Simulation summary

crystal, space group, case, theory, remark, result
CsRb4Ca2As3, "I4/mmm, no. 139", "neutral vacancy on the arsenic sublattice (VAs) (4-fold site), 30-atom supercell", GGA-PBE, doubtful, total spin moment per cell 0.151 μ_B; largest atomic spin magnetic moment 0.003 μ_B
Mg6SbAs3, "R-3m, no. 166", -, r²SCAN, -, heat of formation -0.56 eV/atom
SnAu2Ag4In5, "Cm, no. 8", -, PW91, doubtful: it includes the strain energy of another functional's geometry, energy relative to the composition-weighted average of Au3Ag4In5 and Sn3Ag4In5 in their Cm forms 29.22 meV atom⁻¹
α-MgPd3, -, "substitutional cadmium impurity at the palladium site (CdPd) (site 1 of 3), 16.7% Cd doping", PBE+SOC, -, density of states N(E) averaged over approximately E_F ± 0.4 eV 0.326 states/eV per atom
Ti2Al5, "R-3m, no. 166", -, TPSS, -, density of states N(E) averaged over approximately E_F ± 0.4 eV 0.642 states/eV per atom
InGaSe3, "R3m, no. 160", -, PBE+D3(BJ), -, heat of formation -0.52 eV/atom
CoPdNi, P3m1, -, GGA-PBEsol, -, heat of formation 0.08 eV/atom
Li2CdPd, "Fm-3m, no. 225", "substitutional indium impurity at the cadmium site (InCd), 12.5% In doping", GGA-PBEsol, doubtful, density of states N(E) averaged over approximately E_F ± 0.4 eV 0.321 states/eV per atom